1. V2ZnOTe2 [I-4m2, No. 119]: r2SCAN+rVV10 enthalpy of formation -1.0 eV/atom
2. MnS2 [Pnnm, No. 58], nonmagnetic calculation: r2SCAN+rVV10 enthalpy of formation -0.5 eV/atom [experimental value: MnS2 (Pa-3): formation enthalpy -53.5 kcal/mol (298 K)]